Simulation summary

hydroxylated monoclinic HfO2 (-111) facet with 2.3 terminal OH and 2.3 μ-OH groups per nm², C atom (in C6H15HfN2; bonded to H, N, C and Hf) of the adsorbed product of the step O-Hf(NEtMe)3* → O-Hf(NEtMe)(NMeCHMe)* + HNEtMe (earlier: Hf(NEtMe)4 binds at O-H and loses NEtMe as HNEtMe), areal coverage of 0.76 per square nanometer / r²SCAN ΔSCF on r²SCAN+rVV10 geometries (remark: not checked against measurements; the product may have lower forms) / core-level C 1s binding-energy shift (relative to C bonded to 2 H, N and C in gaseous Hf(NEtMe)4): -2.15 eV / initial-state part of the C 1s shift (relative to C bonded to 2 H, N and C in gaseous Hf(NEtMe)4): -0.43 eV / final-state (screening) part of the C 1s shift (relative to C bonded to 2 H, N and C in gaseous Hf(NEtMe)4): -1.72 eV